Calculated properties

Si: silicon with 1 In and 2 Si added, in charge state +2, structure 2b7039 / PBEsol / energy relative to the starting structure -1.42 eV